Computed values

1. chalcopyrite ZnSiP₂ (space group I4̄2d, #122): rev-vdW-DF2 elastic stiffness constant C33 135 GPa, elastic stiffness constant C44 70.6 GPa, elastic stiffness constant C66 68.6 GPa
2. CsCl-type TmCd (space group Pm-3m): rev-vdW-DF2 elastic stiffness constant C33 84.7 GPa, elastic stiffness constant C44 47.6 GPa, elastic stiffness constant C66 47.6 GPa